Cu2Al2S3Te [C2]
functional: r2SCAN meta-GGA
volume per atom: 20.4 A^3/atom

WIrCu [P4/nmm]
functional: DFT (PBEsol)
lowest zone-center optical phonon frequency (negative if imaginary): 61.11 cm⁻¹
ab-plane electron-phonon resistivity at 300 K: 11.60 uOhm cm
c-axis ρ_e-ph at 300 K: 29.62 uOhm cm
e-ph coupling constant: 0.423
electronic mean free path ℓ at 300 K: 5.751 nm

ScKSe2 [R3m]
functional: MACE-MPA-0 (machine-learned potential)
formation energy from the elements: -1.51 eV atom⁻¹

SnInPSe [#156]
functional: DFT-LDA
remark: doubtful: it includes the strain energy of another functional's geometry
formation energy from the elements: -0.20 eV atom⁻¹

CaRhCu4 [#216], same cell size and shape as CaAgCu4
functional: vdW-DF3-opt2
theoretical energy band gap: 0.00 eV

SnPbInI7 [#8]
functional: PET-OMAD-S (machine-learned potential)
volume per atom: 37.3 A^3/atom

WRuNi2 [#139]
functional: DFT (PBEsol)
density of states within about 0.2 eV of the Fermi energy: 1.085 states/eV per atom
Hill shear modulus: 124.7 GPa
VRH Young's modulus: 327.4 GPa
direction-averaged Drude plasma frequency: 4.172 eV
ω_p (basal plane): 4.178 eV
Drude plasma energy ħω_p along the c axis: 4.161 eV

Bi2O2Te [I4/mmm]
functional: r2SCAN meta-GGA
volume per atom: 20.4 A^3/atom

ordered In0.25Al0.75P0.75As0.25 [#156]
functional: HSE06 hybrid DFT
theoretical E_g^dir: 2.355 eV

Au5Cu4 [#139]
functional: EAM (force field)
remark: doubtful: it relaxed to a cell whose proportions differ from the given one's by over 8%
volume per atom: 14.8 A^3/atom

anti-ThCr2Si2-type La2BiO2
functional: PET-OMAD-S (machine-learned potential)
lowest zone-center optical phonon frequency (negative if imaginary): 41.20 cm⁻¹

ordered Mg0.25Cd0.75S [#160], (10-10) biaxial strain, ε = -4.5%
functional: HISS
theoretical energy band gap: 2.87 eV

B4 magnesium sulphide, wurtzite starting geometry
functional: PET-OMAD-S (machine-learned potential)
compression modulus: 56 GPa
lab value: MgS (Fm-3m): bulk modulus 78.9 GPa

BaMg2AgIn [#107]
functional: DFT (PBEsol)
theoretical energy band gap: 0.00 eV

MgAs2O4 [#12]
functional: r2SCAN meta-GGA
formation energy from the elements: -1.66 eV atom⁻¹

Rb2K2BeAsP [#160]
functional: DFT (PBEsol)
polycrystalline longitudinal elastic wave velocity v_l: 3.225 km/s
aggregate shear-wave velocity V_S: 1.643 km/s
Debye temperature from elastic wave velocities: 168.6 K

Sr2Ca4P3At3 [#12]
functional: TASK
hole effective mass (harmonic mean over directions): 0.866 m0

ZrLiAg [P4/nmm]
functional: r2SCAN meta-GGA
formation energy from the elements: 0.01 eV atom⁻¹

Na2TlInBr4 [#10]
functional: HSE06 hybrid DFT
theoretical energy band gap: 3.17 eV

Hf2ZrIr6Pt3 [#12]
functional: r2SCAN meta-GGA
density of states within about 0.4 eV of the Fermi energy: 0.472 states/eV per atom
ω_max(Γ) of the simulation cell: 214.3 cm⁻¹
energy relative to the composition-weighted average of ZrIr2Pt and HfIr2Pt in their P4/mmm forms: 0.524 meV/atom

ZrCu2Sn [#225]
functional: PET-MAD-S 1.6 (machine-learned potential)
remark: without LO-TO splitting
highest optical phonon frequency at Γ: 171 cm⁻¹

Cd2SnO4 [Pbam]
functional: CHGNet 0.3.0+D3(BJ) (machine-learned potential)
remark: without LO-TO splitting
highest optical phonon frequency at Γ: 545 cm⁻¹

TiTaInC [#186]
functional: TM
volume per atom: 15.0 A^3/atom

Ti6Cd2Cu [#69], uniaxial ε_[010] = +2.25%, ε_⊥ = 0
functional: r2SCAN-L
density of states within about 0.2 eV of the Fermi energy: 0.845 states/eV per atom